{"formula": "calcium scandium iron oxide Ca3ScFeO6", "sg": "R-3c, no. 167", "xc": "r²SCAN", "largest on-site spin moment [μB]": 4.040}
{"formula": "lead iron oxide PbFe2O4", "sg": "Ama2, no. 40", "xc": "GGA-PBE", "remark": "not the ground state", "largest on-site spin moment [μB]": 4.390}
{"formula": "cadmium manganese sulfide CdMnS2", "sg": "C2/m, no. 12", "case": "+3% (001) biaxial strain", "xc": "GGA-PBEsol", "largest on-site spin moment [μB]": 4.138}
{"formula": "strontium nickel vanadium oxide SrNi3V4O12", "sg": "P-1, no. 2", "xc": "PBE+U", "largest on-site spin moment [μB]": 1.780}
{"formula": "silver chromium telluride AgCrTe2", "sg": "R3m, no. 160", "xc": "LDA (VWN)", "largest on-site spin moment [μB]": 3.071}
{"formula": "cesium molybdenum indium fluoride CsMoIn2F6", "sg": "Fm-3m, no. 225", "xc": "GGA-PBEsol", "largest on-site spin moment [μB]": 2.408}
{"formula": "thallium cerium fluoride Tl3CeF6", "sg": "Fm-3m, no. 225", "case": "1 GPa", "xc": "HSE", "largest on-site spin moment [μB]": 0.904}
{"formula": "manganese chromium fluoride MnCrF5", "sg": "C2/c, no. 15", "xc": "PBE+U", "largest on-site spin moment [μB]": 4.680}